Formula; Space group; Method; Result
Hf3PtCu2Zn3; P-62m, #189; DFT (r2SCAN); mean density of states in a window of roughly ±0.2 eV centred on E_F 0.699 states/eV per atom
Zr2Ti3Si4; P21/c, #14; DFT (PBEsol); ΔE_f -1.0 eV atom⁻¹